Computed values

1. monoclinic CsKLi₄Se₂S (space group C2/m, #12): hybrid DFT (HSE06) calculated bandgap 3.29 eV
2. AgBiS2 (space group P-3m1): r2SCAN+rVV10 calculated bandgap 0.00 eV [experiment: AgBiS2 (phase not stated): band gap 0.9 eV (reflectivity)]
3. tetragonal SrMg₂Al₂N₄ (space group P4/m, #83): DD-r2SCANH with spin-orbit coupling calculated bandgap 4.41 eV
4. K2CuVSe4 (space group Fddd): hybrid DFT (HSE06) calculated bandgap 1.92 eV
5. tetragonal Sr₂AlSi₂O₆N (space group P4̄2₁m, #113): hybrid DFT (HSE06) calculated bandgap 5.46 eV
6. monoclinic BaPdPt₂ (space group C2/m, #12): DFT (r2SCAN) calculated bandgap 0.00 eV
7. tetragonal Ba₂Sr₂Cu₂MgScO₅TeSeF (space group P4/nmm, #129): HSE06+D3 calculated bandgap 2.50 eV
8. Sr16Bi7PdPtSc7O48 (space group P1): r2SCANh calculated bandgap 1.71 eV
9. hexagonal Cd(OH)F (space group P6₃mc, #186): G0W0 with spin-orbit coupling calculated bandgap 4.93 eV
10. tetragonal LiUO₂(AsO₄)·4H₂O (space group P4/n, #85): hybrid DFT (HSE06) calculated bandgap 5.02 eV
11. scheelite-type NaBiMo₂O₈ (space group I4̄, #82): HSE06 with spin-orbit coupling calculated bandgap 3.20 eV
12. cubic Mg₃Hg₄Si₃S₁₃ (space group P4̄3n, #218): hybrid DFT (HSE06) calculated bandgap 1.95 eV